Computed values

At the r²SCAN+rVV10 level, K2Tl2SiTe4 in No. 9 shows an E_f of -0.63 eV atom⁻¹.

At the r2SCAN level, SrNiGa3 in No. 63 shows a calculated density of 6.24 g/cc, an energy above the convex hull of competing phases of 57 meV/atom, a cohesive energy of 3.47 eV atom⁻¹ and a total density of states (TDOS) at E_F of 0.31 per eV per atom.

According to DD-r²SCANH with spin-orbit coupling, lanthanum oxytelluride in No. 139 has a calculated band-gap energy of 3.08 eV.

According to optB86b-vdW, tellurium monoiodide in No. 166 has a net magnetization of 0.00 μB/atom.